Simulation summary

HISS run on Al_Zr near the a-ZrO2/a-Al2O3 interface, layer: amorphous ZrO2, distance from interface 1: 4.7 Å, bonded atoms: 6 O (remark: one site in one model; shallow levels aren't counted) finished: stable charge with the Fermi level at the VBM of amorphous ZrO2 = 1 e, stable charge with the Fermi level at the CBM of amorphous ZrO2 = -1 e